Simulation summary

compound; symmetry; case; method; remark; result
tetragonal ZnMgSe2; I-42d, #122; -; r2SCAN; -; electron effective mass 0.18 electron masses
tetragonal GaInZr2; P4/mmm, #123; -; HSE06; -; elastic Debye temperature 337.7 K
monoclinic TiTl2Br6; C2/m, #12; -; PBEsol; -; hole mass (harmonic mean over directions) 1.233 m_e
trigonal B3PAsSb; P3m1, #156; -; PET-MAD-S 1.6 (machine-learned potential); -; bulk modulus 134 GPa
rhombohedral Cu2NiLa; R-3m, #166; on the lattice of SrNiCu2; r2SCAN; -; "resistivity times mean free path, ρλ (in the basal plane) 11.45 10⁻¹⁶ Ω m²; resistivity times mean free path, ρλ (along c) 17.02 10⁻¹⁶ Ω m²"
tetragonal Zr2Ge2TeSe; P4mm, #99; -; MACE-MPA-0 (machine-learned potential); doubtful: it relaxed to a cell whose proportions differ from the given one's by over 8%; volume 20.5 Å³ per atom
monoclinic AlIn2Sc3N6; P2/m, #10; -; r2SCAN; without LO-TO splitting; highest zone-center phonon 660 cm⁻¹
Ir3Si2; C2/m; -; PBEsol; -; volume 14.0 Å³ per atom